Computed values

formula; space group; system; functional; remark; result
Hf3N; No. 167; -; DFT-PBEsol; -; theoretical bandgap energy 0.0 eV
Cs2PdHgBr6; I4/mmm; neutral Hg-on-Cs antisite, 40-atom cell; mTASK; -; "total magnetization of the cell 0.989 μB; max. atomic spin moment m_s 0.421 μB"
ordered WSe0.5Te1.5; No. 8; 2D sheet, 3 layers; HSEsol; doubtful; EA 3.5 eV
Si2S3Se; Cm; -; r²SCAN+D3(BJ); -; "theoretical widest DOS gap near the Fermi level E_F 2.828 eV; theoretical gap between the highest occupied and lowest unoccupied levels 2.828 eV"
Pt9Pd2Sb; P4/mmm; -; DFT-r2SCAN; -; "a-axis length 3.999 Å; unit-cell edge length c 11.71 Å"
BaPt4Si4 (100) surface; No. 87; 12.7 Å film; DFT-r2SCAN; -; work function 4.2 eV
Ge6SSe3Te2; No. 1; -; MS0; -; "theoretical widest DOS gap near the Fermi level E_F 0.403 eV; theoretical gap between the highest occupied and lowest unoccupied levels 0.403 eV"
In2AlGa3Te5Se; No. 8; -; DFT (LDA); doubtful: it includes the strain energy of another functional's geometry; ΔH_f -0.3 eV per atom
Mg2GeSi2O8; No. 12; -; DFT-r2SCAN; -; cell volume per atom 10 Å³ per atom
Sc2Sn3Bi; No. 141; point defect Bi_Sc (q = 0), 24-atom cell, from the pure elements; MACE-MPA-0 (machine-learned potential); -; formation energy E_f 2.4 eV
Mg2Ir5CuB2; P4/mbm; Pt substituting for Ir (4-fold site), 1 in 20; r²SCAN+SOC; doubtful; density of electronic states g(E) within roughly 0.4 eV on either side of the Fermi level 0.445 states/eV per atom
Sc4SiTe3 (100) surface; No. 139; 14.2 Å film; DFT-PBEsol; -; density of electronic states g(E) within roughly 0.2 eV on either side of the Fermi level 0.548 states/eV per atom